Computed values

compound; case; theory; remark; calculated band gap change due to dopant-induced lattice strain alone [eV]
Si (Fd-3m) with Se on 1.56% of the Si sites (7.7×10²⁰ cm⁻³); periodic array of neutral dopants, at the undoped r2SCAN lattice; r2SCAN; not checked against measurements; 0.005